Computed values

Compound; Case; Method; Remark; Interatomic distance of the O–N bond [Å]; Highest defect-mode frequency in the harmonic, fixed-host approximation [cm-1]; Bader effective charge of that O [e]; Bader effective charge of that N [e]
N on O's site in amorphous InGaZnO4 (cooled at 270 K/ps); charge +1, as N bonded to an O, with O bonded to In at 2.14 Å, In at 2.42 Å, In at 2.61 Å, and N bonded to Ga at 1.92 Å, Zn at 2.01 Å, In at 2.08 Å; r²SCAN; "a learned potential made the glass; the holes would rather be in the valence band"; 1.537; 779; -0.88; -0.91